Simulation summary

## Al<sub>2</sub>Rh [I4/mmm]
BEEF-vdW results
volume: 14.3 Å³/atom